When C20H14N2S6 (P21/c) (at 3 GPa) is calculated with r2SCAN+D3(BJ) (remark: without LO-TO splitting), the highest-frequency Γ mode without LO–TO splitting is 3214 cm^-1.
We ran r²SCAN on rock-salt YSe (Fm-3m) (remark: without LO-TO splitting) and found that its highest-frequency Γ mode without LO–TO splitting is 206 cm^-1.